DFT results

LDA predicts that Mg2NiN2 (C2/m) has a mean density of states in a window of roughly ±0.2 eV centred on E_F of 0.212 states/eV per atom.